Computed values

cubic Cu [Fm-3m, #225], interstitial Ar diffusion, at rest Ar takes a site of Cu and pushes that atom out, under 1 bar of Ar, as if the solution stayed dilute and no compound formed by PBEsol + harmonic transition-state theory on rescaled r2SCAN geometries and vibrations (remark: not checked against measurements; the small cell strains the interstitial, raising its energy; the small cell strains the saddle, raising its energy; reaching this path from the most stable site may cost more) -> log10 permeability in atoms/(m·s) at 100 °C -112.4, log10 permeability in atoms/(m·s) at 400 °C -55.3, log10 permeability in atoms/(m·s) at 800 °C -28.7